{"compound": "Si on C's site near the interface of SiO2 on 4H-SiC(1-100)", "system": "0.2 Å into the amorphous SiO2 from interface 2, at a site bonded to 1 O + 3 Si", "method": "DFT-HSE06", "remark": "one site in one model", "total spin magnetic moment (q = -2) [μB]": 0.00, "closest-neighbor bond length of the Si atom, to O, charge state -2 [Å]": 1.745, "IAO-based partial atomic charge on Si at total charge -2 [e]": 0.08}